Calculated properties

formula & space group & functional & result \\
\hline
Al4InBP6 & Cm & GFN1-xTB (tight binding) & volume 20.7 Å³/atom \\
Zn2Cd2KAs3 & R-3m & PBEsol0 & calculated smallest direct gap 1.072 eV \\